First-principles data

Formula & Symmetry & Case & Theory & Result \\
\hline
CuPtCe$_{2}$Mg$_{4}$ & Pm & - & DFT-PBEsol & a 4.259 angstrom; b-axis lattice constant 8.153 angstrom; c-axis lattice parameter 5.430 angstrom; volumetric mass density 6.090 g/cm3; avg. NN distance r$_{NN}$ 2.792 angstrom; Cu–neighbour distance averaged over the 9 closest atoms 2.831 angstrom \\
ScTiNi4Al2 & P4/mmm & - & v2-sregTM & calculated bandgap 0.00 eV \\
Al$_{2}$Ga$_{3}$BAs$_{6}$ & P3m1 & - & hybrid DFT (HSE06) & calculated widest gap in the density of states around E$_{F}$ 0.797 eV; calculated highest occupied to lowest unoccupied eigenvalue gap 0.797 eV \\
ZnRhHfSc(110) surface & P4mm & 6.9 Å thick & r2SCAN+SOC & density of states within about 0.2 eV of the Fermi energy 0.811 states/eV per atom \\
In$_{5}$AgS$_{4}$Se$_{4}$ & P-42m & - & HISS & calculated widest gap in the density of states around E$_{F}$ 1.567 eV; calculated highest occupied to lowest unoccupied eigenvalue gap 1.567 eV \\
GeSi6C6Sn & Cm & neutral Si vacancy (site 2 of 6), 28-atom cell & r2SCAN+SOC & density of states within about 0.4 eV of the Fermi energy 0.030 states/eV per atom \\
ordered InAs$_{0.25}$Sb$_{0.75}$(010) surface & C2/m & 6.2 Å thick & hybrid DFT (HSE06) & vacuum work function 4.33 eV \\
Nb$_{4}$InC$_{2}$Bi(11-20) surface & P-6m2 & 8.1 Å thick & DFT (r2SCAN) & avg. NN distance r$_{NN}$ 2.346 angstrom; film thickness measured between the outermost atomic centers 7.790 angstrom; shortest interatomic contact 2.072 angstrom \\